crystal, space group, case, theory, remark, result
SrGeTeS6(11-20) surface, #149, slab thickness = 12.7 Å, GGA-PBEsol, doubtful: it includes the strain energy of another functional's geometry, surface energy σ -0.45 J/m^2
ordered Cd0.5Zn0.5S0.5Se0.5(11-20) surface, #156, slab thickness = 4.1 Å, revPBE, -, conduction band minimum below the vacuum level 3.48 eV
ordered ZnSn0.5Si0.5N2, #7, -, GGA-PBE, -, V/N 12.2 A^3/atom
CeOS, #156, "two-dimensional structure, layer number N = 1", PBE+D3(BJ), -, E_form -2.52 eV/atom